Within SevenNet-l3i5 (machine-learned potential), Co2PdGe (space group Fm-3m) is found to have a lowest optical phonon at the zone centre (negative if imaginary) of 175.4 cm⁻¹. Ga2AlP2Sb (space group P3m1, #156) was studied in PBEsol, where its lowest optical phonon at the zone centre (negative if imaginary) equals 51.96 cm⁻¹.